First-principles data

MACE-MPA-0 (machine-learned potential) run on tetragonal PbTiO₃ in P4mm, sheared by +0.75% between the [110] and [001] axes finished: strain-induced change in total energy = 0.086 meV per atom, stress in shear = 0.252 GPa
r2SCAN meta-GGA run on NiCu₃Al₄ in Cmmm finished: electronic density of states near the Fermi level (within about 0.2 eV) = 0.160 states/eV per atom
r2SCAN+D3(BJ) run on CuPtI₆ in C2/m finished: mean bond length between the Pt site and its 6 nearest neighbours = 2.684 Å
DFT (PBEsol) run on AgPbTeF in P4/nmm finished: ΔEf = -0.97 eV atom⁻¹
EAM (force field) run on TiPd₂Au₄ in C2/m finished: Voigt–Reuss–Hill shear modulus = 31.25 GPa, Young's modulus E in the Hill approximation = 87.94 GPa, ν_VRH = 0.407, longitudinal sound velocity vl (polycrystalline) = 3.645 km/s, vt (polycrystal) = 1.444 km/s, θD^el = 191.0 K
PET-OMAD-S (machine-learned potential) run on Ba₂Ag₂Zn₄GaPb in C2, ε_[010] = -1.6%, uniaxial finished: mean atomic volume = 23.1 Å^3/atom
MACE-MPA-0 (machine-learned potential) run on Pd5Al in Pmmn finished: mean atomic volume = 15.1 Å^3/atom
PET-OMat-S (machine-learned potential) run on Bi₅GeS₅ in C2/m finished: lowest q = 0 optical phonon frequency ν_opt (minus sign if imaginary) = -74.38 1/cm
HSE06 hybrid DFT run on Y2Si2O7 in Fd-3m finished: theoretical direct band gap = 6.806 eV
TASK run on Rb2Ag2ZrSe4 in C222 finished: theoretical E_gap = 2.94 eV
DFT-LDA run on TaW₃C₂N₂ in Cm finished: electronic density of states near the Fermi level (within about 0.2 eV) = 0.224 states/eV per atom
r2SCAN meta-GGA run on Hf₂PtNiSi₂ in R3m, at the lattice parameters of Ti₂PtNiSi₂ finished: Voigt–Reuss–Hill shear modulus = 100.7 GPa, Young's modulus E in the Hill approximation = 267.1 GPa, stiffness matrix element C11 = 388.1 GPa, stiffness matrix element C12 = 196.3 GPa, stiffness matrix element C13 = 184.1 GPa
PET-OMat-S (machine-learned potential) run on ZrRu₇ in Fm3̄m finished: mean atomic volume = 14.6 Å^3/atom
MACE-MPA-0 (machine-learned potential) run on MoFe₃ in Pm3̄m finished: bulk elastic modulus = 173 GPa
MACE-MPA-0 (machine-learned potential) run on VW in Cmmm finished: bulk elastic modulus = 283 GPa
DFT-LDA run on Mg₂LaSmCu₄ in P6̄m2, ε_[0001] = +1%, uniaxial finished: net spin moment = 0.74 μB/atom